rev-vdW-DF2 predicts that an ordered monolayer of the phosphonic acid C4H11O3P (R-PO(OH)2 → RPO3* + H2, R = butyl) on bare Pt(111) (remark: this kind of calculation missed its lab check) has a SAM packing density with the lowest energy per adsorbate (3.75 vs 4.28 vs 5) of 4.28 molecules/nm². r2SCAN+rVV10 on rev-vdW-DF2 geometries gives an ordered monolayer of the sulfonic acid C6H6O3S (R-SO3H → RSO3* + ½ H2, R = phenyl) on bare NiAl(110) (remark: this kind of calculation missed its lab check) a preferred areal density based on per-molecule energy (3.46 versus 4.33) of 3.46 molecules/nm². optB88-vdW on rev-vdW-DF2 geometries gives an ordered monolayer of the carboxylic acid C19H38O2 (R-COOH → RCOO* + ½ H2, R = octadecyl) on clean RuAl(110) surface (remark: this kind of calculation missed its lab check; r2SCAN+rVV10's magnetism here may be an artefact) a SAM packing density with the lowest energy per adsorbate (3.19 vs 3.99 vs 5.32) of 5.32 molecules/nm². rev-vdW-DF2 predicts that an ordered monolayer of the carboxylic acid C5H10O2 (R-COOH → RCOO* + H*, R = butyl, H* on a surface anion) on bare tetragonal SrTiO3(001), TiO2-ended (remark: this kind of calculation missed its lab check) has a preferred areal density based on per-molecule energy (3.3 versus 4.95) of 3.30 molecules/nm². optB88-vdW on rev-vdW-DF2 geometries predicts that an ordered monolayer of the thiol C11H22S (R-SH → RS* + ½ H2, R = undec-10-enyl) on pristine Ni(111) (remark: this kind of calculation missed its lab check) has a SAM packing density with the lowest energy per adsorbate (3.85 vs 4.81 vs 5.5) of 5.50 molecules/nm². r2SCAN+rVV10 on rev-vdW-DF2 geometries predicts that an ordered monolayer of the thiol C11H24S (R-SH → RS* + H*, R = undecyl, H* on a surface anion) on bare wurtzite ZnO(10-10) (remark: this kind of calculation missed its lab check) has a SAM packing density with the lowest energy per adsorbate (2.98 vs 3.98 vs 4.47) of 2.98 molecules/nm². optB88-vdW on rev-vdW-DF2 geometries gives an ordered monolayer of the alcohol C10H5F17O (R-OH → RO* + ½ H2, R = 1H,1H,2H,2H-perfluorodecyl) on pristine Cu(100) (remark: this kind of calculation missed its lab check) a SAM packing density with the lowest energy per adsorbate (2.25 vs 2.63 vs 3.16) of 2.63 molecules/nm². rev-vdW-DF2 predicts that an ordered monolayer of the amine C10H6F17N (R-NH2 → RNH2*, R = 1H,1H,2H,2H-perfluorodecyl) on rutile TiO$_{2}$, clean (110) surface (remark: this kind of calculation missed its lab check; sensitive to the slab's thickness) has a SAM packing density with the lowest energy per adsorbate (2.09 vs 2.61 vs 3.49) of 2.09 molecules/nm².